Calculated properties

gas-phase dissociative ionization e⁻ + IrCp(C4H6) → Ir(C4H6)⁺ + Cp + 2 e⁻, ligand: butadiene by ωB97M-V//ωB97X-D3(BJ) (remark: not checked against measurements) -> reaction threshold energy from thermochemistry at 0 K 11.74 eV
aqueous cleavage of the Si-O bond of Si(CH3)3-OSi(OH)3 (a cluster model of a silylated oxide or low-k film) by water (helped by ethylenediamine), associative pathway, 3 additional explicit waters, etchant concentration 1 mol/L by r2SCAN-D4/SMD//B3LYP-D4 (remark: this method missed its lab check) -> largest free energy barrier at 25 °C measured from the reactants or any preceding minimum 91.4 kJ mol⁻¹, log10 k (Eyring, per bond, k in s⁻¹, 25 °C, 1 M etchant) -3.2
SiO₂(101) (α-cristobalite, single SiOH: 4.9 nm⁻²), C atom (in a molecule with no bond to the surface; bonded to 2 H, O and C) of intact adsorbed SiMe3(OEt), at a coverage of 0.61/nm² by HSE06 ΔSCF on r2SCAN+rVV10 geometries (remark: not checked against measurements) -> core-level C 1s binding-energy shift (relative to C bonded to 2 H, O and C in gaseous SiMe3(OEt)) 0.05 eV
ε-CoSi, substitutional silver impurity at the cobalt site (Ag_Co) by RPBE (remark: not checked against measurements) -> P_min, lowest principal value of the elastic dipole tensor Pij (P > 0 for expansion) 10.8 eV, median of the three elastic dipole tensor eigenvalues (positive when the crystal tends to expand) 10.8 eV, maximum eigenvalue of the elastic dipole tensor Pij (positive = expansive) 14.4 eV
initially bare RuAl(110), after adsorbing 4.0 Br per nm², removal of one surface atom as AlBr3(g), 1.00 nm² cell by r2SCAN+rVV10 (remark: not checked against measurements; an upper bound; r2SCAN+rVV10's magnetism here may be an artefact) -> E_removal (easiest site found, any ligands from the surface) 5.72 eV
the gas-phase dissociative ionization e⁻ + SiH2(SMe2) → SiH2 + Me2S⁺ + 2 e⁻ by CCSD(T)//ωB97X-D3(BJ) (remark: not checked against measurements) -> reaction threshold energy from thermochemistry at 0 K 9.73 eV
an O vacancy near the interface of amorphous SiO2 on amorphous InGaZnO4 (model 2), 3.0 Å into the amorphous SiO2 from interface 2, at a site bonded to 2 Si by TASK (remark: one site in one model; a nearby site is lower; a lower state of another sort isn't counted; the same calculation in HSE06 missed its lab check) -> spacing of the (q/q−1) and (q+1/q) charge transition levels, U_eff = ε(q/q−1) − ε(q+1/q), at q = +1 -1.40 eV
a-InGaZnO (In:Ga:Zn = 1:3:2), O atom (neighbours Zn at 1.96 Å (which has 5 O), Zn at 2.05 Å (5 O), Zn at 2.05 Å (5 O), In at 2.11 Å (6 O)), sample 3, generated by quenching, no defect introduced by HSE06 ΔSCF on r2SCAN geometries (remark: not checked against measurements; a learned potential made the glass) -> O 1s core-level binding energy shift relative to the O average in the defect-free film -0.46 eV
amorphous oxide of Ga and Zn in the atomic ratio 1:2, Zn atom (bonded to 4 O; 3.73 Å from the defect) at an O vacancy holding one H (charge -1; as H on metal; the missing O was bonded to 1 Ga and 3 Zn; nearest metals Zn at 1.5 Å, Zn at 1.6 Å, Zn at 1.8 Å, Zn at 2.0 Å and Zn at 3.3 Å) by HSE06 on r2SCAN geometries (remark: such values missed their lab check; a learned potential made the glass; metals trap two of the electrons, and in HSE06 such forms are almost never as stable as charge +1) -> ⁶⁷Zn C_Q 12.3 MHz
slab model of the orthorhombic Pca21 Hf₀.₅Zr₀.₅O₂ (011) surface (free-standing, 8 cation layers), polar axis along c, alternating Hf and Zr planes, 3 H₂O adsorbed on each surface and 1 H⁺ transferred from the positive to the negative surface per 37 Å² cell by LDA on r2SCAN+rVV10 geometries (remark: not checked against measurements; rough, as the bare film leaves this phase) -> H₂O uptake energy per cell with respect to the clean slab (negative values favor uptake) -9.267 eV
lone Ru adatom on an Au-doped Ru(0001) surface (1/4 of top-layer sites substituted) by r2SCAN+rVV10 (remark: this method missed its lab check on metal adatoms; the slab's magnetism may be an artefact; the added element's arrangement is assumed) -> adsorption energy relative to the free atom (negative = bound) -5.420 eV
zinc-blende CdS (space group F-43m), Y on Cd's site, in the growth that favours it most, with chemical potentials relative to the elements of -3.62 eV for Y and 0 eV for Cd by r2SCAN with HSE06 band edges + a hydrogenic model with r2SCAN's band mass (remark: not checked against measurements) -> formation energy (charge 0, Fermi level at VBM) 1.16 eV
aqueous [TeO(C2H4NO2)(OH)4]⁻, octahedral, singlet, ligand bound by 1 amine N; ligand, in any protonation state: glycinate by ωB97M-V/SMD//B3LYP-D4 with no outer waters -> E(HOMO) -9.999 eV, LUMO energy (may be a diffuse state) -0.192 eV, Gibbs energy of solvation in a continuum solvent -341.4 kJ mol⁻¹, dipole moment about the center of mass 12.47 D
beta-Si3N4 (space group P63/m), C on Si's site next to interstitial H, in its lowest form at each charge by DFT-HSE06 (remark: not checked against measurements) -> relaxation volume for q = -1, EF at the VBM -3.1 Å³, charge-state -1 relaxation volume, Fermi level pinned to the conduction band edge -5.3 Å³, strain derivative of the defect formation energy, dE_f/dε, for biaxial tension in the (001) plane, q = -1, EF at the VBM -65 meV/%, minimum ∂E_form/∂ε over orientations, uniaxial tension along [100] with lateral relaxation, charge state -1, Fermi level at Ev -78 meV/%, maximum strain derivative of the defect formation energy over orientations, uniaxial tension along [100], charge state -1, Fermi level at the VBM 44 meV/%
amorphous oxide of Ga and Zn in the atomic ratio 2:1, Zn atom (bonded to 5 O; 2.88 Å from the defect) at an O vacancy holding one H (charge -1; as H on metal; the missing O was bonded to 2 Ga and 1 Zn; nearest metals Ga at 1.3 Å, Ga at 2.0 Å, Zn at 2.1 Å, Ga at 3.1 Å and Ga at 3.3 Å) by DFT-r2SCAN (remark: such values missed their lab check; a learned potential made the glass; metals trap two of the electrons, and in HSE06 such forms are almost never as stable as charge +1) -> ⁶⁷Zn C_Q -15.2 MHz, asymmetry parameter η of the electric field gradient tensor 0.74
a free-standing (001) film of 6 cation layers cut from monoclinic (P21/c) HfO2, with 1 × (3 O replaced by 2 N) on each face per 26 Å² cell by LDA on r2SCAN+rVV10 geometries (remark: not checked against measurements) -> surface energy γ (mean of both faces, relative to the crystal and free NH3 and H2O at 0 K) 5.22 J/m2, total energy referenced to the monoclinic (P21/c) bulk crystal and isolated NH₃ and H₂O at T = 0 K 1432.9 meV per cation, reaction energy ΔE of the bare slab with NH₃, giving off H₂O, per 3 O removed and 2 N incorporated (ΔE < 0 favourable) 5.326 eV, size of the vacuum-level shift from one face to the other 0.00 eV
polar orthorhombic (Pca21) HfO2 with Gd on 6.25% of the cation sites and compensating vacancies on 1.56% of the O sites, (111) film at +2% biaxial strain, one quasi-random Hf30Gd2O63 cell, single domain, axis 1 the long one and 3 along the polarization as counted from fluorite by r2SCAN+rVV10 (remark: not checked against measurements) -> d33,f along the film normal -0.53 pm/V
one Xe atom on free-standing monolayer h-BN with a ten-atom hole (two fused rings) whose 8 rim atoms each carry one H, the relaxed defect's two sides differ, and one is called the upper by HSE06-D3(BJ) on r2SCAN+rVV10 geometries (remark: r2SCAN+rVV10 missed its lab check on the few such cases measured; partly strain, at r2SCAN+rVV10's lattice constant) -> potential energy at the permeation saddle point relative to infinite gas–sheet separation 0.68 eV, barrier to pass through the sheet from its physisorption well on the upper side 0.87 eV
β-Ga₂O₃(010), hydroxylated, terminal OH 5.8 nm⁻², bridging OH 5.8 nm⁻², reaction (O)2GaEt* + H2O → (O)2Ga(OH)* + C2H6 (co-reactant's ligand exchange; following O-H* + GaEt3 → O-GaEt2* + C2H6 and then O-H* + O-GaEt2* → (O)2GaEt* + C2H6; the grafted Ga is bonded to two O and two OH of the surface), surface cell area 1.37 nm² by transition-state theory on RPBE//r2SCAN+rVV10 (remark: r2SCAN+rVV10 missed its lab check on barriers; a higher saddle may lie on the way; the barrier may be largely the molecule's release from another site) -> log10 r (r in s⁻¹ per free site), from the gas phase at 1 Torr and 200 °C -10.6, log10 r (r in s⁻¹ per free site), from the gas phase at 1 Torr and 300 °C -8.5, log10 r (r in s⁻¹ per free site), from the gas phase at 1 Torr and 400 °C -7.0, log10 of the surface reaction rate constant in s⁻¹, starting from the adsorbed state, at 100 °C -6.4, log10 of the surface reaction rate constant in s⁻¹, starting from the adsorbed state, at 200 °C -2.4, log10 of the surface reaction rate constant in s⁻¹, starting from the adsorbed state, at 300 °C 0.2
Al(N(CH3)2)(hfac) adsorbed on Al-terminated θ-CuAl2(001), hfac: hexafluoroacetylacetonate by rev-vdW-DF2 (remark: this method missed its lab check) -> formation energy (against Al(s), CH4(g), NH3(g), H2O(g), HF(g) and H2(g)) 6.89 eV
3C-SiC (space group F4̄3m, No. 216), substitutional cobalt impurity at the carbon site (Co_C), growth conditions chosen to minimise the dopant's formation energy, chemical potentials of -0.4 eV (Co) and 0 eV (C) referenced to the elements by r2SCAN with HSE06 band edges (remark: not checked against measurements) -> formation energy (charge +2, Fermi level at VBM) 2.70 eV, formation energy (charge +1, Fermi level at VBM) 3.27 eV, formation energy (charge -1, Fermi level at VBM) 8.03 eV, formation energy with the Fermi level at midgap 4.38 eV
gaseous Ir(hfac), name: (hexafluoroacetylacetonato)iridium by PBE0-D3(BJ)//ωB97X-D3(BJ) (remark: not checked against measurements) -> vertical ionisation energy (VIE) 7.94 eV, IP_ad 7.88 eV, electron affinity at the fixed neutral geometry 1.46 eV, adiabatic electron affinity EA_ad 1.79 eV, anion vertical electron detachment energy (VEDE) 2.15 eV
oxygen interstitial (O_i) in a-In-Ga-Zn-O with In:Ga:Zn = 3:2:1, at a site where it rests at charge 0 as a peroxide ion, with O bonded to In at 2.13 Å, and O bonded to In at 2.26 Å, In at 2.36 Å, In at 2.37 Å by DFT-r2SCAN (remark: a learned potential made the glass; not checked against measurements, and a related check on crystals missed; one site in one model) -> (0/2−) thermodynamic transition level above the valence band edge 0.86 eV
LaF3(0001), reaction La(acac)* + F* + Hacac(g) → La(acac)2* + HF(g) at a top La atom (originally bonded to 9 F), 1.33 nm² cell by RPBE//r2SCAN+rVV10 (remark: not checked against measurements; a state may be metastable) -> reaction energy for uptake of the ligand 1.10 eV